With r2SCAN on r2SCAN+rVV10 geometries, we obtain for a surface O atom (bonded to Si; accepting an H bond from N, accepting an H bond from O; 0.2 Å below the adsorbate-free surface's top heavy atom) beside reacted NMe3 (turned into C3H10N (with H from the slab, with no bond to the surface)) on amorphous SiO2 with 4.1 OH per nm² (coverage 0.69 per nm²) (remark: one small patch, and a learned potential made the glass; the surface is metastable, as it has a lower form; other products may be lower) an O Bader charge (ground state) of -1.50 e and an atoms-in-molecules (AIM) charge on O with the core vacancy present and its charge counted of -0.83 e.